{"formula": "m-Hf₀.₅Zr₀.₅O₂ (-101) slab in vacuum (P21/c, 8 cation layers)", "case": "alternating planes of hafnium and zirconium, uptake of 3 NH₃ per 35 Å² cell on each face", "xc": "r²SCAN on r²SCAN+rVV10 geometries", "remark": "not checked against measurements", "surface energy σ (mean of both faces, relative to the crystal and free NH3 at 0 K) [J m⁻²]": 0.28, "energy above the monoclinic bulk (space group P21/c), with NH₃ referenced to the free molecule at 0 K [meV per cation]": 75.7, "binding energy per adsorbed NH₃ relative to the pristine film (negative for favorable binding) [eV]": -0.912}
{"formula": "substrate-free HfO₂ film 12 cation layers thick, cut parallel to the (110) plane of the cubic Fm-3m crystal", "case": "clean slab with symmetry constraints", "xc": "r²SCAN on r²SCAN+rVV10 geometries", "remark": "not checked against measurements; keeps its phase only while its symmetry is held", "surface energy σ (mean of both faces) [J m⁻²]": 1.64, "E − E(bulk monoclinic P21/c) [meV per cation]": 539.5, "absolute value of the vacuum-level discontinuity across the film [eV]": 0.00}
{"formula": "substrate-free ZrO₂ film with a thickness of 6 cation layers, cut parallel to the (010) plane of the polar Pca21 crystal", "case": "polar axis: c, adsorbed H₂O: 4 per face, cell area: 27 Å²", "xc": "HSE06 on r²SCAN+rVV10 geometries", "remark": "the same calculation in r2SCAN+rVV10 missed its lab check", "surface energy σ (mean of both faces, relative to the crystal and free H2O at 0 K) [J m⁻²]": -0.61, "binding energy per adsorbed H₂O relative to the pristine film (negative for favorable binding) [eV]": -0.987}